| compound | case | functional | remark | Et − Ev (+1/0), Si [eV] |
|---|---|---|---|---|
| Si dangling bond (backed by two Si and one O) near the interface of SiO2 on Si(001) under 1.5% biaxial compression | 0.8 Å into the Si from interface 2 | HISS | one site in one model; the same calculation in HSE06 failed its lab check | 0.60 |